Q: What does PBEsol+DMFT give for TaMoS4 (Pc, #7)?
A: The maximum PM-phase persistent d-shell moment is 0.138 Bohr magnetons, the largest instantaneous d-shell moment m_inst is 1.747 Bohr magnetons and the quasiparticle mass enhancement is 1.069.

Task: estimate the rVV10 result for a neutral Ge antisite on the Te site (Ge_Te) (site 1 of 5) in Ge3Sb2SeTe5 (Cm, #8) (supercell size: 33 atoms).
Answer: mean density of states in a window of roughly ±0.4 eV centred on EF 0.376 states/eV per atom